Calculated properties

Compound; Space group; Case; Theory; Remark; Result; experiment
Na2MgSe2; Ibam; point defect P_Se, 1 in 12; r2SCAN; -; "lattice constant a 6.976 Å; b-axis length 11.47 Å; c 6.275 Å; mean dopant-site bond length (CN = 7) 2.927 Å; relative change in volume per atom -0.296 %"; -
ordered Si0.5Ge0.5O2(010); Cmmm; 12.4 Å film; PBEsol; -; ionisation energy 7.84 eV; -
CuO; P42/mmc; point defect N_O, 25% N; PBEsol; -; density of electronic states g(E) within roughly 0.4 eV on either side of the Fermi level 0.445 states/eV per atom; -
Ta5NbC6; Pmmm; -; rSCAN; doubtful; density of electronic states g(E) within roughly 0.4 eV on either side of the Fermi level 0.311 states/eV per atom; -
α-quartz SiO2; P3121; (0001) surface, 5.5 Å film; LAK; -; ionisation energy 8.65 eV; SiO2 (amorphous): ionisation energy 9.4 eV
ordered Sn0.25Si0.25Ge0.5; R3m; point defect Al_Si, 1 in 7; LDA; -; density of electronic states g(E) within roughly 0.4 eV on either side of the Fermi level 0.120 states/eV per atom; -
Ta6AlSiC4; P-6m2; point defect V_Ta⁰ (site 3 of 3), 48-atom cell; PBEsol; -; density of electronic states g(E) within roughly 0.4 eV on either side of the Fermi level 0.317 states/eV per atom; -
ordered Ge0.7Si0.3; R3m; point defect Ge_Si⁰ (site 3 of 3), 40-atom cell, Ge-rich; SCAN; doubtful: it includes the strain energy of another functional's geometry; ΔE_f 0.04 eV; -
Si; -; -; PBEsol; -; theoretical E_gap 0.47 eV; band gap 1.1 eV (bulk)
Cu2AlGaO4(11-20); P-3m1; 7.4 Å film; PBE+D3(BJ); -; electron affinity (EA) 3.88 eV; -
Ba2N(11-20); R-3m; 9.8 Å film; r2SCAN; -; workfunction 2.13 eV; -
TaNbC2; P-6m2; -; PBEsol; without LO-TO splitting; ω_max(Γ) 696 cm⁻¹; -